Simulation summary

When LiAlP2Se6 (P-31c, #163) is calculated with MPB, on r²SCAN with the gap of HSE06, the shortest wavelength at which a waveguide's dispersion is anomalous is 657 nm. When Ca2MgGe2 (P4/mbm) is calculated with r²SCAN, the largest atomic moment is 0.04 μB, the magnetisation is 0.04 T and the size of the spin polarisation at Fermi level is 23 %. We ran r²SCAN on W2RhIr (Pmm2, #25) and found that its net magnetic moment is 0.00 μB per atom. We ran HSE on RbTiO(NO3)3 (P21/c) and found that its computed least direct gap is 4.39 eV and its computed band gap with spin-orbit coupling is 4.39 eV. When tricobalt phosphide (P4/nmm, #129) is calculated with r²SCAN, the bulk modulus is 227 GPa. When SrLaZnTl (Cmcm, #63) is calculated with r²SCAN, the volume is 32.3 Å³ per atom. When Re3Ir (P63/mmc, #194) is calculated with r²SCAN, the bulk modulus is 386 GPa. When Cs3YSb2 (Ibam, #72) is calculated with r²SCAN, the bulk modulus is 12 GPa.